Simulation summary

Compound & Symmetry & Functional & Shear modulus (Hill average) [GPa] & Young's modulus (Hill average) [GPa] & Poisson's ratio (Hill average) & Longitudinal speed of sound in a polycrystal [km/s] & Transverse speed of sound in a polycrystal [km/s] & Elastic Debye temperature [K] \\
\hline
Ni4AgCu & Amm2 & EAM (force field) & 39.11 & 106.1 & 0.356 & 4.404 & 2.082 & 300.9 \\